First-principles data

1. C$_7$H$_{12}$O$_4$ (P-1): r2SCAN+rVV10 nearest-neighbour H–O distance 0.98 Å, nearest-neighbour C–H distance 1.09 Å, nearest-neighbour C–O distance 1.22 Å
2. BaAs2Se4 (Cc): r2SCAN+rVV10 nearest-neighbour As–Se distance 2.36 Å, nearest-neighbour Ba–Se distance 3.26 Å
3. Ta$_5$Al$_2$Sn (Fmmm): r²SCAN Ta–Ta nearest-neighbor distance 2.52 Å, Al–Al nearest-neighbor distance 2.58 Å, nearest-neighbour Ta–Al distance 2.68 Å, nearest-neighbour Ta–Sn distance 2.84 Å
4. Rb2CaPu3O12 (C2): r²SCAN nearest-neighbour Pu–O distance 1.83 Å, nearest-neighbour Ca–O distance 2.30 Å, nearest-neighbour Rb–O distance 3.06 Å
5. TlAuSnTe$_2$ (P2/c): r2SCAN+rVV10 nearest-neighbour Au–Te distance 2.65 Å, nearest-neighbour Au–Sn distance 2.76 Å, nearest-neighbour Tl–Te distance 3.38 Å
6. CeZnB5O10 (P21/c): r2SCAN+U nearest-neighbour B–O distance 1.34 Å, nearest-neighbour Zn–O distance 2.05 Å, nearest-neighbour Ce–O distance 2.34 Å
7. Sc$_2$FeRuRh$_4$B$_2$ (P4/mbm): r²SCAN nearest-neighbour Rh–B distance 2.19 Å, nearest-neighbour Ru–B distance 2.21 Å, nearest-neighbour Fe–Rh distance 2.59 Å, nearest-neighbour Sc–B distance 2.67 Å
8. MgSc$_6$S$_8$ (Fm-3m): r²SCAN nearest-neighbour Mg–S distance 2.57 Å, nearest-neighbour Sc–S distance 2.60 Å
9. K$_2$BaUI$_8$ (P2/m): r2SCAN+U nearest-neighbour U–I distance 3.03 Å, nearest-neighbour Ba–I distance 3.32 Å, nearest-neighbour K–I distance 3.40 Å
10. SrSc$_4$Ag$_5$ (P4/mmm): r²SCAN nearest-neighbour Sc–Ag distance 2.89 Å, nearest-neighbour Sr–Ag distance 3.37 Å
11. Sc4C2SbS (P-6m2): r²SCAN nearest-neighbour Sc–C distance 2.30 Å, nearest-neighbour Sc–S distance 2.64 Å, nearest-neighbour Sc–Sb distance 3.08 Å
12. Hf$_2$CP (R-3m): r²SCAN nearest-neighbour Hf–C distance 2.35 Å, nearest-neighbour Hf–P distance 2.61 Å
13. CaNbSbO$_6$ (P-31c): r²SCAN nearest-neighbour Sb–O distance 1.99 Å, nearest-neighbour Nb–O distance 2.00 Å, nearest-neighbour Ca–O distance 2.41 Å
14. CrRh$_4$AgGa$_2$ (P4/mmm): r²SCAN nearest-neighbour Cr–Rh distance 2.58 Å, nearest-neighbour Rh–Ga distance 2.58 Å, nearest-neighbour Rh–Ag distance 2.69 Å
15. (NH$_4$)$_2$SnF$_6$ (P-3m1): r2SCAN+rVV10 nearest-neighbour N–H distance 1.02 Å, nearest-neighbour Sn–F distance 1.97 Å
16. SrPtAuIn$_2$ (P4/nmm): r²SCAN nearest-neighbour Pt–In distance 2.62 Å, nearest-neighbour Au–In distance 2.77 Å, nearest-neighbour Sr–Au distance 3.53 Å
17. Rb$_2$NiNp$_3$O$_{12}$ (R-3m): r²SCAN nearest-neighbour Np–O distance 1.87 Å, nearest-neighbour Ni–O distance 2.00 Å, nearest-neighbour Rb–O distance 3.25 Å
18. Pd$_2$CuAg$_3$ (P-1): r²SCAN nearest-neighbour Cu–Ag distance 2.68 Å, nearest-neighbour Pd–Cu distance 2.69 Å, nearest-neighbour Pd–Ag distance 2.74 Å
19. CdHfO3 (Pnma): r²SCAN nearest-neighbour Hf–O distance 2.08 Å, nearest-neighbour Cd–O distance 2.27 Å
20. Ba$_2$ZnO$_3$ (C2/c): r²SCAN nearest-neighbour Zn–O distance 1.88 Å, nearest-neighbour Ba–O distance 2.63 Å
21. Pt$_3$AuBe$_2$ (P4/mmm): r²SCAN nearest-neighbour Pt–Be distance 2.38 Å, Au–Au nearest-neighbor distance 2.81 Å
22. Pa$_3$B$_2$C$_4$ (Immm): r²SCAN nearest-neighbour B–C distance 1.56 Å, nearest-neighbour Pa–C distance 2.41 Å
23. CaNi4C (P6/mmm): r²SCAN nearest-neighbour Ni–C distance 1.94 Å, Ni–Ni nearest-neighbor distance 2.49 Å, nearest-neighbour Ca–Ni distance 2.82 Å
24. Zr$_2$IrPt$_3$Si$_4$ (P-4m2): r²SCAN nearest-neighbour Pt–Si distance 2.35 Å, nearest-neighbour Ir–Si distance 2.45 Å, nearest-neighbour Zr–Si distance 2.88 Å